Q: What does collision-limit rate theory on PW6B95-D3(BJ)//ωB97X-D3(BJ) give for the homogeneous gas-phase protolytic reaction between IrCl(CO)3 and CH3OH producing Ir(CH3O)(CO)3 and HCl (remark: the same calculation in ωB97M-V missed its lab check on rates; no saddle was found, and the real rate may be far lower)?
A: The upper-bound log₁₀[k_∞(100 °C)/(cm³ molec⁻¹ s⁻¹)] is -23.0, the upper-bound log₁₀[k_∞(200 °C)/(cm³ molec⁻¹ s⁻¹)] is -20.3, the upper-bound log₁₀[k_∞(300 °C)/(cm³ molec⁻¹ s⁻¹)] is -18.4 and the upper-bound log₁₀[k_∞(400 °C)/(cm³ molec⁻¹ s⁻¹)] is -17.2.

Task: estimate the collision-limit rate theory on r²SCAN-D4//ωB97X-D3(BJ) result for the homogeneous gas-phase protolytic reaction between CuCl and H2O2 producing Cu(OOH) and HCl (remark: the same calculation in ωB97M-V missed its lab check on rates; no saddle was found, and the real rate may be far lower).
Answer: upper-bound log₁₀[k_∞(100 °C)/(cm³ molec⁻¹ s⁻¹)] -22.6, upper-bound log₁₀[k_∞(200 °C)/(cm³ molec⁻¹ s⁻¹)] -19.7, upper-bound log₁₀[k_∞(300 °C)/(cm³ molec⁻¹ s⁻¹)] -17.7 and upper-bound log₁₀[k_∞(400 °C)/(cm³ molec⁻¹ s⁻¹)] -16.4

Q: What does collision-limit rate theory on CCSD(T)//ωB97X-D3(BJ) give for the gas-phase ligand-exchange reaction MoCl4 + BH3 → MoHCl3 + BH2Cl (remark: not checked against measurements; no saddle was found, and the real rate may be far lower)?
A: The upper-bound log₁₀[k_∞(100 °C)/(cm³ molec⁻¹ s⁻¹)] is -9.3, the upper-bound log₁₀[k_∞(200 °C)/(cm³ molec⁻¹ s⁻¹)] is -9.2, the upper-bound log₁₀[k_∞(300 °C)/(cm³ molec⁻¹ s⁻¹)] is -9.2 and the upper-bound log₁₀[k_∞(400 °C)/(cm³ molec⁻¹ s⁻¹)] is -9.1.

Task: estimate the collision-limit rate theory on PBE0-D3(BJ)//ωB97X-D3(BJ) result for the gas-phase ligand-exchange reaction NbF5 + AlCl3 → NbClF4 + AlCl2F (remark: not checked against measurements; no saddle was found, and the real rate may be far lower; the pair may be trapped as a complex).
Answer: upper-bound log₁₀[k_∞(100 °C)/(cm³ molec⁻¹ s⁻¹)] -9.9, upper-bound log₁₀[k_∞(200 °C)/(cm³ molec⁻¹ s⁻¹)] -9.7, upper-bound log₁₀[k_∞(300 °C)/(cm³ molec⁻¹ s⁻¹)] -9.7 and upper-bound log₁₀[k_∞(400 °C)/(cm³ molec⁻¹ s⁻¹)] -9.6

Task: estimate the collision-limit rate theory on r²SCAN-D4//ωB97X-D3(BJ) result for the gas-phase protolysis ScCl3 + HI → ScCl2I + HCl (remark: the same calculation in ωB97M-V missed its lab check on rates; no saddle was found, and the real rate may be far lower).
Answer: upper-bound log₁₀[k_∞(100 °C)/(cm³ molec⁻¹ s⁻¹)] -10.7, upper-bound log₁₀[k_∞(200 °C)/(cm³ molec⁻¹ s⁻¹)] -10.4, upper-bound log₁₀[k_∞(300 °C)/(cm³ molec⁻¹ s⁻¹)] -10.2 and upper-bound log₁₀[k_∞(400 °C)/(cm³ molec⁻¹ s⁻¹)] -10.0

Q: What does collision-limit rate theory on ωB97M-V//ωB97X-D3(BJ) give for the gas-phase protolysis Ni(tmeda)Cl2 + CH3OH → Ni(tmeda)(CH3O)Cl + HCl (tmeda: tetramethylethylenediamine) (remark: this method missed its lab check on rates; no saddle was found, and the real rate may be far lower)?
A: The upper-bound log₁₀[k_∞(100 °C)/(cm³ molec⁻¹ s⁻¹)] is -24.3, the upper-bound log₁₀[k_∞(200 °C)/(cm³ molec⁻¹ s⁻¹)] is -21.3, the upper-bound log₁₀[k_∞(300 °C)/(cm³ molec⁻¹ s⁻¹)] is -19.3 and the upper-bound log₁₀[k_∞(400 °C)/(cm³ molec⁻¹ s⁻¹)] is -17.9.

Q: What does collision theory for hard spheres 5 Å across give for the gas-phase reaction between NbI5 and SiH3 yielding NbI4 and SiH3I by abstraction (remark: not checked against measurements; no saddle was found, and the real rate may be far lower; one step's saddle wasn't found in DFT)?
A: The upper-bound log₁₀[k_∞(100 °C)/(cm³ molec⁻¹ s⁻¹)] is -9.4, the upper-bound log₁₀[k_∞(200 °C)/(cm³ molec⁻¹ s⁻¹)] is -9.3, the upper-bound log₁₀[k_∞(300 °C)/(cm³ molec⁻¹ s⁻¹)] is -9.3 and the upper-bound log₁₀[k_∞(400 °C)/(cm³ molec⁻¹ s⁻¹)] is -9.3.

Task: estimate the collision-limit rate theory on r²SCAN-D4//ωB97X-D3(BJ) result for the gas-phase ligand-exchange reaction TaCl5 + AlI3 → TaCl4I + AlClI2 (remark: not checked against measurements; no saddle was found, and the real rate may be far lower).
Answer: upper-bound log₁₀[k_∞(100 °C)/(cm³ molec⁻¹ s⁻¹)] -9.9, upper-bound log₁₀[k_∞(200 °C)/(cm³ molec⁻¹ s⁻¹)] -9.9, upper-bound log₁₀[k_∞(300 °C)/(cm³ molec⁻¹ s⁻¹)] -9.8 and upper-bound log₁₀[k_∞(400 °C)/(cm³ molec⁻¹ s⁻¹)] -9.7

Task: estimate the collision theory for hard spheres 5 Å across result for the gas-phase reaction between ReF6 and SiH3 yielding ReF5 and SiH3F by abstraction (remark: not checked against measurements; no saddle was found, and the real rate may be far lower).
Answer: upper-bound log₁₀[k_∞(100 °C)/(cm³ molec⁻¹ s⁻¹)] -9.4, upper-bound log₁₀[k_∞(200 °C)/(cm³ molec⁻¹ s⁻¹)] -9.3, upper-bound log₁₀[k_∞(300 °C)/(cm³ molec⁻¹ s⁻¹)] -9.3 and upper-bound log₁₀[k_∞(400 °C)/(cm³ molec⁻¹ s⁻¹)] -9.3

Q: What does collision-limit rate theory on PW6B95-D3(BJ)//ωB97X-D3(BJ) give for the gas-phase ligand-exchange reaction AlF3 + AlCl3 → AlClF2 + AlCl2F (remark: not checked against measurements; no saddle was found, and the real rate may be far lower; the pair may be trapped as a complex)?
A: The upper-bound log₁₀[k_∞(100 °C)/(cm³ molec⁻¹ s⁻¹)] is -9.5, the upper-bound log₁₀[k_∞(200 °C)/(cm³ molec⁻¹ s⁻¹)] is -9.5, the upper-bound log₁₀[k_∞(300 °C)/(cm³ molec⁻¹ s⁻¹)] is -9.5 and the upper-bound log₁₀[k_∞(400 °C)/(cm³ molec⁻¹ s⁻¹)] is -9.4.

Q: What does collision-limit rate theory on PBE0-D3(BJ)//ωB97X-D3(BJ) give for the gas-phase ligand-exchange reaction NbBr5 + Al(CH3)2Cl → NbBr4Cl + Al(CH3)2Br (remark: not checked against measurements; no saddle was found, and the real rate may be far lower)?
A: The upper-bound log₁₀[k_∞(100 °C)/(cm³ molec⁻¹ s⁻¹)] is -9.9, the upper-bound log₁₀[k_∞(200 °C)/(cm³ molec⁻¹ s⁻¹)] is -9.8, the upper-bound log₁₀[k_∞(300 °C)/(cm³ molec⁻¹ s⁻¹)] is -9.7 and the upper-bound log₁₀[k_∞(400 °C)/(cm³ molec⁻¹ s⁻¹)] is -9.7.

Task: estimate the collision-limit rate theory on CCSD(T)//ωB97X-D3(BJ) result for the gas-phase ligand exchange CuI + Al(CH3)3 → Cu(CH3) + Al(CH3)2I (remark: not checked against measurements; no saddle was found, and the real rate may be far lower; the pair may be trapped as a complex).
Answer: upper-bound log₁₀[k_∞(100 °C)/(cm³ molec⁻¹ s⁻¹)] -12.0, upper-bound log₁₀[k_∞(200 °C)/(cm³ molec⁻¹ s⁻¹)] -11.4, upper-bound log₁₀[k_∞(300 °C)/(cm³ molec⁻¹ s⁻¹)] -10.9 and upper-bound log₁₀[k_∞(400 °C)/(cm³ molec⁻¹ s⁻¹)] -10.6